Computed values

compound	symmetry	case	method	remark	result
LaAuGa$_3$	No. 119	-	LDA	-	V/N 19.2 Å³ per atom
GaAlNP	No. 25	-	PBEsol	-	a 3.487 angstrom; lattice constant b 3.530 angstrom; c-axis lattice parameter 4.896 angstrom; ρ 3.904 g/cc; average nearest-neighbour interatomic distance 2.063 angstrom
Mg2Zn2S3Se	P3m1	-	PBEsol	-	a 3.922 angstrom; c-axis lattice parameter 12.95 angstrom; ρ 3.412 g/cc; average nearest-neighbour interatomic distance 2.376 angstrom; minimum first-shell distance around Zn 2.320 angstrom; maximum distance from Zn to its first-shell neighbors 2.373 angstrom
CuZr	No. 8	(010) plane strained biaxially by -1.5%	MACE-MPA-0 (machine-learned potential)	-	total energy per atom referenced to zero strain 2.875 meV atom⁻¹; average in-plane stress (tensile positive) -1.786 GPa
YIn$_3$N$_4$	No. 12	-	PBEsol	-	V/N 13.0 Å³ per atom
HfNiSi2	Pmma	-	PBE	-	ΔH$_f$ -0.49 eV per atom
Cd$_5$S$_3$Se$_2$	No. 160	under biaxial strain of +3% in the (0001) plane, other dimensions fixed	LDA	-	CBM effective mass 0.06 m_0
Bi$_2$Se$_3$	-	free-standing 2D crystal	PBE	without LO-TO splitting	highest Γ-point phonon frequency 177 cm^-1